First-principles data

PBEsol (partly with r2SCAN force constants) + T-matrix and Boltzmann transport run on 3C-silicon carbide (space group F-43m), Cr-on-Si substitution, charge +2, no free-carrier scattering, 1e20 defects/cm³ (remark: the same calculation in r2SCAN missed its lab check on dopants that give free carriers; the defect's scattering is probably a little low; from a small supercell, whose images affect the defect strongly) finished: average phonon-defect scattering rate at 2 THz = 0.22 ns⁻¹, average phonon-defect scattering rate at 3 THz = 1.2 ns⁻¹, average phonon-defect scattering rate at 4 THz = 4.2 ns⁻¹, average phonon-defect scattering rate at 6 THz = 42 ns⁻¹, average phonon-defect scattering rate at 8 THz = 120 ns⁻¹, average phonon-defect scattering rate at 12 THz = 110 ns⁻¹